Simulation summary

hydroxylated monoclinic HfO2(-111), with 2.3 terminal OH, 2.3 bridging OH and 2.3 H2O per nm², surface Hf atom (bonded to 6 O, and to O of the adsorbate; 1.9 Å below the adsorbate-free surface's top heavy atom) beside reacted hexafluoroacetylacetone (enol) (split into C5HF6O2 (on Hf) and H (on O)), coverage 0.76 per nm²
functional: HSE06 ΔSCF on r²SCAN+rVV10 geometries
remark: its lab check passed, but had no case like this; its calibration, in a metal, may not carry over; other products may be lower; less sure for a transition metal in a compound
Hf 4f7/2 binding energy (referenced to the vacuum level of the adsorbate-free surface, calibrated to one measured line): 21.36 eV